r2SCAN ΔSCF on r2SCAN+rVV10 geometries gives a surface O atom (bonded to Si, and to Si of the adsorbate; 0.1 Å above the adsorbate-free surface's top heavy atom) beside the adsorbed product of the step O-SiMe2(NMe2)* + H2O → O-SiMe2(OH)* + HNMe2 (earlier: SiMe2(NMe2)2 binds at O-H and loses NMe2 as HNMe2) on (101) surface of α-cristobalite SiO2 with a single-silanol density of 4.9 nm⁻² (coverage 0.61 per nm²) (remark: its lab check passed, but had no case like this; the product may have lower forms) an EB(O 1s) (adsorbate-free surface E_vac = 0, calibrated to one experimental line) of 537.62 eV, an O 1s BE shift from the substrate signal of -0.35 eV, an initial-state component of the O 1s binding energy shift with respect to the substrate line of -0.39 eV and a relaxation contribution to the O 1s chemical shift with respect to the substrate peak of 0.04 eV. r2SCAN ΔSCF on r2SCAN+rVV10 geometries predicts that clean α-Al2O3(0001) has a vacuum-referenced O 1s XPS binding energy of the interior component at a depth of roughly 3 Å (calibrated to a single measured peak) of 535.34 eV. HSE06 ΔSCF on r2SCAN+rVV10 geometries predicts that a surface O atom (bonded to H and Hf, and to Sn of the adsorbate; donating an H bond to O; 1.7 Å below the adsorbate-free surface's top heavy atom; one of 2 alike) beside reacted Sn(NMe2)4 (turned into C8H25N4Sn (with H from the slab, on Hf and O)) on amorphous HfO2 bearing 6.7 OH groups per square nanometer (coverage 0.84 per nm²) (remark: its lab check passed, but had no case like this; one small patch, and a learned potential made the glass; other products may be lower) has an EB(O 1s) (adsorbate-free surface E_vac = 0, calibrated to one experimental line) of 536.21 eV and an O 1s BE shift from the substrate signal of 1.86 eV. HSE06 ΔSCF on r2SCAN+rVV10 geometries predicts that a surface O atom (bonded to H and 2 Ga; 0.4 Å below the adsorbate-free surface's top heavy atom) beside reacted EtSH (split into C2H5S (on Zn) and H (on O)) on clean a-InGaZnO4 slab (coverage 0.86 per nm²) (remark: its lab check passed, but had no case like this; one small patch, and a learned potential made the glass; other products may be lower) has an EB(O 1s) (adsorbate-free surface E_vac = 0, calibrated to one experimental line) of 539.25 eV and an O 1s BE shift from the substrate signal of 3.20 eV.